| crystal | space group | case | theory | remark | vacuum work function [eV] | experiment |
|---|---|---|---|---|---|---|
| (001)-oriented bcc Fe surface | - | 15.6 Å thick | PBE | - | 3.88 | work function 4.68 eV (bcc, single crystal, (001) face) |
| (001)-oriented MnP-type NiSi surface | Pnma, No. 62 | 5.6 Å thick | PBEsol | - | 4.37 | NiSi (Pnma): work function 4.82 eV |
| GeSb2Se4 | - | neutral germanium-on-antimony antisite defect (site 2 of 2) in a sheet, 28 atoms/cell | rev-vdW-DF2 | doubtful | 5.38 | - |
| (11-20)-oriented δ-WN surface | P-6m2, No. 187 | 7.2 Å thick | revPBE | - | 4.16 | WN (phase not stated): work function 5 eV (capacitor top electrode material) |
| CaFe2PAs | I4mm | (100) surface, 5.8 Å film | LDA | doubtful | 4.36 | - |
| (010)-oriented orthorhombic Al2Cu surface | Cmcm, No. 63 | 5.8 Å thick | r²SCAN+D3(BJ)-ATM | - | 4.52 | - |
| (0001)-oriented Ni3Ti-type HfPd3 surface | - | 11.6 Å thick | PBE | - | 4.88 | - |
| TiSSe | - | Br substituting for Se in a sheet, 25% Br | PBEsol | doubtful | 4.99 | - |
| GeSi3C3Sn | R3m | (11-20) surface, 5.0 Å film | LDA | - | 4.69 | - |
| (100)-oriented tetragonal Fe2As surface | P4/nmm, No. 129 | 7.3 Å thick | LDA | - | 4.69 | - |
| (100)-oriented orthorhombic PtNiAl2 surface | Pmn21, No. 31 | 8.2 Å thick | r²SCAN | - | 4.77 | - |
| (010)-oriented orthorhombic PdNiSi2 surface | Pmc21, No. 26 | 11.7 Å thick | PBE | - | 4.29 | - |